Computed values

- sodium platinum telluride (Na2PtTe2) [Cmc21], neutral Te vacancy defect (7-fold site), 30-atom supercell, referenced to the pure elements: r2SCAN+SOC (remark: doubtful: it includes the strain energy of another functional's geometry) formation energy 2.7 eV
- GeSi6C [Pmm2], neutral Si vacancy (site 4 of 6), 32-atom cell, from the pure elements: SCAN (remark: doubtful: it includes the strain energy of another functional's geometry) formation energy 2.9 eV
- Ti2TaC2N [P-3m1], neutral C vacancy defect, 24-atom supercell, referenced to the pure elements: OFR2 (remark: doubtful: it includes the strain energy of another functional's geometry) formation energy 1.3 eV
- ordered Sn0.6Ge0.4 [Cm], neutral Sn vacancy defect (site 2 of 6), Ge-rich environment, 30 atoms per supercell: vdW-DF-cx (remark: doubtful: it includes the strain energy of another functional's geometry) formation energy 1.4 eV